First-principles data

When ZrLiCsSe3 (P21/m) is calculated with r2SCAN+rVV10, the mean Bader basin volume (Cs) is 37.3 Å³, the mean Bader basin volume (Li) is 3.5 Å³, the mean Bader basin volume (Zr) is 13.6 Å³ and the mean Bader basin volume (Se) is 37.5 Å³.
When Sc6P2N (P21/c) is calculated with r2SCAN, the mean Bader basin volume (Sc) is 15.2 Å³, the mean Bader basin volume (P) is 28.7 Å³ and the mean Bader basin volume (N) is 14.7 Å³.
We ran r2SCAN on Y2Pd4CuP3 (P-4m2) and found that its mean Bader basin volume (Y) is 15.2 Å³, its mean Bader basin volume (Pd) is 17.8 Å³, its mean Bader basin volume (Cu) is 13.1 Å³ and its mean Bader basin volume (P) is 17.5 Å³.
We ran r2SCAN on SnGaBa (P3m1) and found that its mean Bader basin volume (Ba) is 30.2 Å³, its mean Bader basin volume (Ga) is 28.3 Å³ and its mean Bader basin volume (Sn) is 37.5 Å³.
We ran r2SCAN+U on AlFeLa2O6 (R-3) and found that its mean Bader basin volume (La) is 17.1 Å³, its mean Bader basin volume (Fe) is 7.1 Å³, its mean Bader basin volume (Al) is 3.1 Å³ and its mean Bader basin volume (O) is 11.9 Å³.
We ran r2SCAN on Au3PdSr3 (C2/m) and found that its mean Bader basin volume (Sr) is 20.4 Å³, its mean Bader basin volume (Pd) is 26.9 Å³ and its mean Bader basin volume (Au) is 34.9 Å³.
When AuRhZr (P63/mmc) is calculated with r2SCAN, the mean Bader basin volume (Zr) is 12.8 Å³, the mean Bader basin volume (Rh) is 19.3 Å³ and the mean Bader basin volume (Au) is 20.0 Å³.
We ran r2SCAN+U+rVV10 on CuKCsBr4 (P21/m) and found that its mean Bader basin volume (Cs) is 38.8 Å³, its mean Bader basin volume (K) is 21.7 Å³, its mean Bader basin volume (Cu) is 13.7 Å³ and its mean Bader basin volume (Br) is 39.4 Å³.
We ran r2SCAN on MgCrB14 (Imma) and found that its mean Bader basin volume (Mg) is 5.7 Å³, its mean Bader basin volume (Cr) is 8.3 Å³ and its mean Bader basin volume (B) is 7.8 Å³.
We ran r2SCAN+rVV10 on CaSr2GeN (P4/mmm) and found that its mean Bader basin volume (Sr) is 20.2 Å³, its mean Bader basin volume (Ca) is 15.4 Å³, its mean Bader basin volume (Ge) is 50.6 Å³ and its mean Bader basin volume (N) is 20.0 Å³.
When Fe4VSc (F-43m) is calculated with r2SCAN, the mean Bader basin volume (Sc) is 10.5 Å³, the mean Bader basin volume (V) is 13.2 Å³ and the mean Bader basin volume (Fe) is 14.7 Å³.
When NiAu5Ga4 (C2/m) is calculated with r2SCAN, the mean Bader basin volume (Ni) is 13.6 Å³, the mean Bader basin volume (Au) is 21.2 Å³ and the mean Bader basin volume (Ga) is 13.7 Å³.
We ran r2SCAN on Sr2LiAtO6 (C2/m) and found that its mean Bader basin volume (Li) is 3.1 Å³, its mean Bader basin volume (Sr) is 16.5 Å³, its mean Bader basin volume (At) is 10.7 Å³ and its mean Bader basin volume (O) is 14.4 Å³.
We ran r2SCAN+rVV10 on Ta2OTe4Br10 (P-1) and found that its mean Bader basin volume (Ta) is 11.6 Å³, its mean Bader basin volume (O) is 13.8 Å³, its mean Bader basin volume (Te) is 35.7 Å³ and its mean Bader basin volume (Br) is 34.8 Å³.
We ran r2SCAN on rhombohedral K2LiAlF6 (R-3m) and found that its mean Bader basin volume (K) is 17.4 Å³, its mean Bader basin volume (Li) is 2.9 Å³, its mean Bader basin volume (Al) is 3.0 Å³ and its mean Bader basin volume (F) is 13.8 Å³.
When Rh2NiCaB (P4/mmm) is calculated with r2SCAN, the mean Bader basin volume (Ca) is 11.4 Å³, the mean Bader basin volume (Ni) is 13.5 Å³, the mean Bader basin volume (Rh) is 18.5 Å³ and the mean Bader basin volume (B) is 7.3 Å³.
When IrZr2Si2 (P4/mbm) is calculated with r2SCAN, the mean Bader basin volume (Zr) is 14.1 Å³, the mean Bader basin volume (Ir) is 24.2 Å³ and the mean Bader basin volume (Si) is 15.4 Å³.
We ran r2SCAN+rVV10 on HgAg2Br3Cl (Cm) and found that its mean Bader basin volume (Ag) is 19.5 Å³, its mean Bader basin volume (Hg) is 21.4 Å³, its mean Bader basin volume (Br) is 31.2 Å³ and its mean Bader basin volume (Cl) is 28.3 Å³.
When BaAg2O4 (I41/a) is calculated with r2SCAN, the mean Bader basin volume (Ag) is 14.9 Å³, the mean Bader basin volume (Ba) is 23.2 Å³ and the mean Bader basin volume (O) is 13.2 Å³.
We ran r2SCAN on FeHfB4 (Pbam) and found that its mean Bader basin volume (Hf) is 11.2 Å³, its mean Bader basin volume (Fe) is 9.1 Å³ and its mean Bader basin volume (B) is 7.9 Å³.
When Fr6Te2Se (Immm) is calculated with r2SCAN+rVV10, the mean Bader basin volume (Fr) is 47.7 Å³, the mean Bader basin volume (Te) is 64.3 Å³ and the mean Bader basin volume (Se) is 51.6 Å³.
We ran r2SCAN on BiMg2O6P (Cmcm) and found that its mean Bader basin volume (Bi) is 20.2 Å³, its mean Bader basin volume (Mg) is 4.9 Å³, its mean Bader basin volume (P) is 2.7 Å³ and its mean Bader basin volume (O) is 15.0 Å³.
We ran r2SCAN on Mg2InGa (Fm-3m) and found that its mean Bader basin volume (Mg) is 7.2 Å³, its mean Bader basin volume (In) is 37.8 Å³ and its mean Bader basin volume (Ga) is 31.3 Å³.
When palladium monotelluride (PdTe) (Imm2) is calculated with r2SCAN, the mean Bader basin volume (Pd) is 19.3 Å³ and the mean Bader basin volume (Te) is 27.5 Å³.
When RhRu5 (Amm2) is calculated with r2SCAN, the mean Bader basin volume (Ru) is 13.5 Å³ and the mean Bader basin volume (Rh) is 13.8 Å³.
We ran r2SCAN on IrLiCs3O4 (C2/c) and found that its mean Bader basin volume (Cs) is 32.4 Å³, its mean Bader basin volume (Li) is 3.0 Å³, its mean Bader basin volume (Ir) is 19.6 Å³ and its mean Bader basin volume (O) is 16.3 Å³.
When Bi5Y3O12 (I-43m) is calculated with r2SCAN, the mean Bader basin volume (Y) is 12.5 Å³, the mean Bader basin volume (Bi) is 24.2 Å³ and the mean Bader basin volume (O) is 14.4 Å³.
When C24H12B2N4S4 (P-1) is calculated with r2SCAN+rVV10, the mean Bader basin volume (C) is 10.4 Å³, the mean Bader basin volume (H) is 6.4 Å³, the mean Bader basin volume (B) is 7.2 Å³, the mean Bader basin volume (N) is 21.6 Å³ and the mean Bader basin volume (S) is 29.2 Å³.
When C32H20Co2N2O8 (C2/m) is calculated with r2SCAN+rVV10, the mean Bader basin volume (N) is 13.7 Å³, the mean Bader basin volume (H) is 6.2 Å³, the mean Bader basin volume (Co) is 8.5 Å³, the mean Bader basin volume (C) is 10.0 Å³ and the mean Bader basin volume (O) is 14.7 Å³.
When Rh3BaSi6 (Cmcm) is calculated with r2SCAN, the mean Bader basin volume (Ba) is 25.6 Å³, the mean Bader basin volume (Rh) is 18.5 Å³ and the mean Bader basin volume (Si) is 15.7 Å³.
When Sc5InGe2 (I4/mcm) is calculated with r2SCAN, the mean Bader basin volume (Sc) is 13.8 Å³, the mean Bader basin volume (In) is 41.6 Å³ and the mean Bader basin volume (Ge) is 29.7 Å³.
We ran r2SCAN+rVV10 on CdCaK2As2 (P-4m2) and found that its mean Bader basin volume (K) is 23.9 Å³, its mean Bader basin volume (Ca) is 14.3 Å³, its mean Bader basin volume (Cd) is 24.7 Å³ and its mean Bader basin volume (As) is 43.8 Å³.